Simulation summary

* gas-phase reaction ZrEt(NMe2)3 → ZrH(NMe2)3 + C2H4: transition-state theory on r²SCAN-D4//PBE0-D3(BJ) (remark: not checked against measurements) log10 of the high-pressure rate constant in s⁻¹ (200 °C) -2.0, log10 of the high-pressure rate constant in s⁻¹ (300 °C) 0.6, log10 of the high-pressure rate constant in s⁻¹ (400 °C) 2.4